| formula | case | functional | stable dopant charge state q (the only one) [e] |
|---|---|---|---|
| zinc-blende ZnSe | substitutional Be impurity at the Zn site | DD-RSH-CAM | 0.00 |